{"compound": "pristine W(110)", "system": "reaction [C6H5FN]* + MoCl5 → Cl* + [C6H5FN]MoCl4* at a full inhibitor layer of FC6H4NH2 (bound by FC6H4NH2 → C6H5NF* + ½ H2; 2.7 per nm²), 1.48 nm² cell, gas at 10 Pa", "method": "transition-state theory on rev-vdW-DF2//r²SCAN+rVV10", "remark": "not checked against measurements; each molecule is taken to wait as the bound ion; from a constrained structure, not a true saddle; the adsorbed precursor is ionized, so this holds only at about one per cell; the product can fall back, so it assumes a further step that takes 1 s; with estimated vibrations", "log10 of the net turnover frequency in s⁻¹ at 250 °C, neglecting competing reactions": -0.7, "log10 of the net turnover frequency in s⁻¹ at 400 °C, neglecting competing reactions": -3.7, "log10 of the net turnover frequency in s⁻¹ at 550 °C, neglecting competing reactions": -5.7}
{"compound": "OH-terminated amorphous Al2O3 (7.2 OH nm⁻²)", "system": "reaction C7H18NO3Si* + H* → C7H19NO3Si at a full inhibitor layer of (3-aminopropyl)triethoxysilane (bound by APTES + H* → SiC7H18NO2* + C2H6O; 0.9 per nm²), 1.11 nm² cell", "method": "transition-state theory on rev-vdW-DF2//r²SCAN+rVV10", "remark": "r2SCAN+rVV10 missed its lab check on layers' densities and losses; one patch of a glass that a learned potential made; the slab has a lower form", "log10 of the net turnover frequency in s⁻¹ at 150 °C, neglecting competing reactions": -5.8, "log10 of the net turnover frequency in s⁻¹ at 250 °C, neglecting competing reactions": -0.7, "log10 of the net turnover frequency in s⁻¹ at 350 °C, neglecting competing reactions": 2.8, "log10 of the net turnover frequency in s⁻¹ at 450 °C, neglecting competing reactions": 5.2}
{"compound": "m-HfO2(-111) with surface hydroxyls present as bridging OH (2.3 nm⁻²) and terminal OH (2.3 nm⁻²)", "system": "reaction RuCp2 → Ru(C5H5)* + C5H5* (RuCp2 = bis(cyclopentadienyl)ruthenium), 1.31 nm² cell, gas at 10 Pa", "method": "transition-state theory on rev-vdW-DF2//r²SCAN+rVV10", "remark": "this method missed its lab check on sticking probabilities; the adsorbed and transition states count from slightly different forms of the surface; the product can fall back, so it assumes a further step that takes 1 s; with estimated vibrations", "log10 of the net turnover frequency in s⁻¹ at 150 °C, neglecting competing reactions": -24.7, "log10 of the net turnover frequency in s⁻¹ at 250 °C, neglecting competing reactions": -22.5, "log10 of the net turnover frequency in s⁻¹ at 350 °C, neglecting competing reactions": -20.9, "log10 of the net turnover frequency in s⁻¹ at 450 °C, neglecting competing reactions": -19.8}
{"compound": "pristine Mo(110)", "system": "reaction MoF6 → MoF4* + F* + F* at a full inhibitor layer of 3-hexyne (bound by hexyne → C6H9* + ½ H2; 3.3 per nm²), 1.54 nm² cell, gas at 10 Pa", "method": "transition-state theory on optB88-vdW//r²SCAN+rVV10", "remark": "not checked against measurements; from a constrained structure, not a true saddle; other bonds change too; the adsorbed precursor is ionized, so this holds only at about one per cell; the inhibitors move aside, over an unknown barrier; the product can fall back, so it assumes a further step that takes 1 s; the top is only an upper limit; the top may be a constrained point on the way into the layer; with estimated vibrations", "log10 of the net turnover frequency in s⁻¹ at 250 °C, neglecting competing reactions": -4.8, "log10 of the net turnover frequency in s⁻¹ at 400 °C, neglecting competing reactions": -5.5, "log10 of the net turnover frequency in s⁻¹ at 550 °C, neglecting competing reactions": -6.7}